| crystal | system | functional | remark | Arrhenius activation energy referenced to the adsorbed state at 250 °C [eV] | log10 of the first-order rate constant for reaction of the adsorbed species, in s⁻¹, at 250 °C | log10 of the reactive sticking probability at 250 °C |
|---|---|---|---|---|---|---|
| amorphous SiO2 surface with an OH density of 4.1 nm⁻² | reaction O-H* + Ir(MeCp)(chd) → O-Ir(chd)* + MeCpH (Ir(MeCp)(chd) = (1,3-cyclohexadiene)(methylcyclopentadienyl)iridium) at a full inhibitor layer of (dimethylamino)trimethylsilane (bound by SiMe3(NMe2) + H* → SiC3H9* + C2H7N; 2.8 per nm²), cell footprint 1.45 nm², gas pressure set to 10 Pa | transition-state theory on rev-vdW-DF2//r2SCAN+rVV10 | not checked against measurements; from a constrained structure, not a true saddle; one patch of a glass that a learned potential made; the slab has a lower form; with estimated vibrations | 3.98 | -24.9 | -39.1 |